Simulation summary

Compound; Case; Functional; Remark; Vertical CTL from q = 0 to q = -1 with respect to the Si0.75Ge0.25 VBM [eV]; Vertical CTL from q = -1 to q = 0 with respect to the Si0.75Ge0.25 VBM [eV]; Mass-weighted distortion ΔQ (0/-1) [amu^½ Å]
near-interface Ge vacancy in a pseudomorphic Si0.75Ge0.25/Si(001) heterostructure; 0.7 Å into the Si0.75Ge0.25 from interface 1, at a site bonded to 4 Si; DFT-HSE06; "one site in one model; the defect moves or rebonds away from this site; a nearby site is lower; a lower state of another sort isn't counted; this method missed its lab check; includes rebonding"; 0.72; 0.37; 11.3